Q: What does ωB97M-V//ωB97X-D3(BJ) give for the gas-phase dissociative electron attachment e⁻ + IrCl2Br2 → IrCl2Br⁻ + Br (remark: not checked against measurements; a ground state's spin is unsure)?
A: The thermochemical threshold energy at 0 K is -1.95 eV.

Q: What does PBE0-D3(BJ)//ωB97X-D3(BJ) give for the SiHFI + F⁺ + 2e⁻ channel in the electron ionization of gas-phase SiHF2I (remark: not checked against measurements)?
A: The thermochemical threshold energy at 0 K is 23.82 eV.

Task: estimate the PBE0-D3(BJ)//ωB97X-D3(BJ) result for the gas-phase dissociative ionization e⁻ + Te(NH2)2 → Te(NH2) + NH2⁺ + 2 e⁻ (remark: not checked against measurements).
Answer: thermochemical threshold energy at 0 K 13.34 eV

Q: What does r2SCAN-D4//ωB97X-D3(BJ) give for the gas-phase dissociative ionization e⁻ + Hf(EtCp)(NMe2)2 → Hf(NMe2)2 + EtCp⁺ + 2 e⁻ (remark: not checked against measurements; a ground state's spin is unsure)?
A: The thermochemical threshold energy at 0 K is 12.11 eV.

Task: estimate the CCSD(T)//ωB97X-D3(BJ) result for dissociative electron capture by gaseous HO2 to give O2 + H⁻ (parent molecule: hydroperoxyl radical) (remark: not checked against measurements).
Answer: thermochemical threshold energy at 0 K 1.33 eV

Q: What does B2GP-PLYP-D3(BJ)//ωB97X-D3(BJ) give for the gas-phase dissociative electron attachment e⁻ + HfCl(OMe) → HfCl⁻ + OCH3 (remark: not checked against measurements; the spin-orbit correction may lower a closed shell slightly too much)?
A: The thermochemical threshold energy at 0 K is 5.15 eV.

Q: What does r2SCAN-D4//ωB97X-D3(BJ) give for electron-impact ion-pair formation from gas-phase FSO3H yielding SO2F⁺ and OH⁻ (parent molecule: fluorosulfonic acid) (remark: not checked against measurements)?
A: The thermochemical threshold energy at 0 K is 12.75 eV.

Q: What does ωB97M-V//ωB97X-D3(BJ) give for the gas-phase dissociative electron attachment e⁻ + Ta(O)H2 → Ta(O)H⁻ + H (remark: not checked against measurements)?
A: The thermochemical threshold energy at 0 K is 1.96 eV.

Task: estimate the CCSD(T)//ωB97X-D3(BJ) result for the gas-phase dissociative electron attachment e⁻ + FCO → CF⁻ + O (remark: not checked against measurements).
Answer: thermochemical threshold energy at 0 K 6.38 eV

Q: What does r2SCAN-D4//ωB97X-D3(BJ) give for the gas-phase dissociative ionization e⁻ + SbH2(OEt) → SbH2 + OEt⁺ (rearranged) + 2 e⁻ (remark: not checked against measurements)?
A: The thermochemical threshold energy at 0 K is 8.94 eV.

Q: What does ωB97M-V//ωB97X-D3(BJ) give for the gas-phase dissociative electron attachment e⁻ + GaCl(PH3) → Ga(PH3) + Cl⁻ (remark: not checked against measurements)?
A: The thermochemical threshold energy at 0 K is 1.15 eV.

Task: estimate the ωB97M-V//ωB97X-D3(BJ) result for the gas-phase dissociative electron attachment e⁻ + CHCl=CHCl → CHClCCl⁻ (as loosely held pieces) + H (parent molecule: (Z)-1,2-dichloroethylene) (remark: not checked against measurements).
Answer: thermochemical threshold energy at 0 K 1.71 eV

Task: estimate the ωB97M-V//ωB97X-D3(BJ) result for the gas-phase dissociative ionization e⁻ + IrMe(CO)4 → IrMe(CO)3⁺ + CO + 2 e⁻ (remark: not checked against measurements; far from the other functionals).
Answer: thermochemical threshold energy at 0 K 9.07 eV

Task: estimate the CCSD(T)//ωB97X-D3(BJ) result for the gas-phase dissociative ionization e⁻ + AlCl(OH) → Al(OH) + Cl⁺ + 2 e⁻ (remark: not checked against measurements).
Answer: thermochemical threshold energy at 0 K 15.85 eV

Task: estimate the ωB97M-V//ωB97X-D3(BJ) result for the gas-phase dissociative ionization e⁻ + LaH(vinyl)2 → La(vinyl)2 + H⁺ + 2 e⁻ (remark: not checked against measurements).
Answer: thermochemical threshold energy at 0 K 16.53 eV

Task: estimate the PBE0-D3(BJ)//ωB97X-D3(BJ) result for the gas-phase dissociative electron attachment e⁻ + SiMe2I → SiMe2⁻ + I (remark: not checked against measurements).
Answer: thermochemical threshold energy at 0 K 2.05 eV

Q: What does ωB97M-V//ωB97X-D3(BJ) give for the gas-phase dissociative ionization e⁻ + MgCl(OEt) → Mg(OEt)⁺ + Cl + 2 e⁻ (remark: not checked against measurements)?
A: The thermochemical threshold energy at 0 K is 12.06 eV.

Q: What does PBE0-D3(BJ)//ωB97X-D3(BJ) give for the gas-phase dissociative electron attachment e⁻ + MoCp(OH) → Mo(OH) + Cp⁻ (remark: not checked against measurements)?
A: The thermochemical threshold energy at 0 K is 2.23 eV.

Task: estimate the ωB97M-V//ωB97X-D3(BJ) result for the gas-phase ion-pair formation e⁻ + Sb(vinyl)3 → Sb(vinyl)2⁺ + C2H3⁻ + e⁻ (remark: not checked against measurements).
Answer: thermochemical threshold energy at 0 K 9.18 eV

Task: estimate the B2GP-PLYP-D3(BJ)//ωB97X-D3(BJ) result for the gas-phase dissociative ionization e⁻ + BCl2(Me-amd) → BCl2 + Me-amd⁺ (rearranged) + 2 e⁻ (Me-amd: N,N'-dimethylacetamidinato) (remark: not checked against measurements).
Answer: thermochemical threshold energy at 0 K 13.50 eV

Task: estimate the B2GP-PLYP-D3(BJ)//ωB97X-D3(BJ) result for the gas-phase dissociative electron attachment e⁻ + ZnH(NEtMe) → Zn(NEtMe)⁻ + H (remark: not checked against measurements).
Answer: thermochemical threshold energy at 0 K 2.10 eV

Q: What does r2SCAN-D4//ωB97X-D3(BJ) give for the process e⁻ + CuF(OH) → CuF⁻ + OH (DEA, gas phase) (remark: not checked against measurements; the double hybrid and the other functionals disagree)?
A: The thermochemical threshold energy at 0 K is 1.80 eV.

Q: What does B2GP-PLYP-D3(BJ)//ωB97X-D3(BJ) give for the gas-phase dissociative ionization e⁻ + MoCl4(OtBu) → MoCl4⁺ + OtBu + 2 e⁻ (remark: not checked against measurements)?
A: The thermochemical threshold energy at 0 K is 11.43 eV.

Task: estimate the B2GP-PLYP-D3(BJ)//ωB97X-D3(BJ) result for dissociative electron ionisation of an isolated BBr3(CO) molecule into BBr2(CO)⁺, atomic bromine and 2 outgoing electrons (remark: not checked against measurements).
Answer: thermochemical threshold energy at 0 K 10.49 eV

Q: What does B2GP-PLYP-D3(BJ)//ωB97X-D3(BJ) give for dissociative electron ionisation of an isolated InF2Cl molecule into InF2⁺, atomic chlorine and 2 outgoing electrons (remark: not checked against measurements)?
A: The thermochemical threshold energy at 0 K is 12.59 eV.

Task: estimate the ωB97M-V//ωB97X-D3(BJ) result for the gas-phase dissociative electron attachment e⁻ + TeCl2 → TeCl⁻ + Cl (remark: not checked against measurements).
Answer: thermochemical threshold energy at 0 K 0.21 eV

Task: estimate the B2GP-PLYP-D3(BJ)//ωB97X-D3(BJ) result for the gas-phase dissociative ionization e⁻ + nPrSH → C2H5⁺ + CH2SH + 2 e⁻ (parent molecule: 1-propanethiol) (remark: not checked against measurements).
Answer: thermochemical threshold energy at 0 K 11.49 eV

Task: estimate the r2SCAN-D4//ωB97X-D3(BJ) result for dissociative electron capture by gaseous GeCl2Br2 to give GeClBr2 + Cl⁻ (remark: not checked against measurements).
Answer: thermochemical threshold energy at 0 K 0.02 eV

Q: What does PBE0-D3(BJ)//ωB97X-D3(BJ) give for the gas-phase dissociative electron attachment e⁻ + Bi(NMe2) → Bi + NMe2⁻ (remark: not checked against measurements; a ground state's spin is unsure)?
A: The thermochemical threshold energy at 0 K is 1.14 eV.

Q: What does r2SCAN-D4//ωB97X-D3(BJ) give for the gas-phase dissociative electron attachment e⁻ + B(OiPr)3 → B(OiPr)2⁻ + OiPr (remark: not checked against measurements)?
A: The thermochemical threshold energy at 0 K is 5.17 eV.

Task: estimate the r2SCAN-D4//ωB97X-D3(BJ) result for the gas-phase dissociative ionization e⁻ + MoCpH(CO)3 → MoCp(CO)3⁺ + H + 2 e⁻ (remark: not checked against measurements).
Answer: thermochemical threshold energy at 0 K 10.25 eV

Q: What does PBE0-D3(BJ)//ωB97X-D3(BJ) give for the process e⁻ + ZrF4(AsH3) → ZrF4⁻ + AsH3 (DEA, gas phase) (remark: not checked against measurements)?
A: The thermochemical threshold energy at 0 K is -0.27 eV.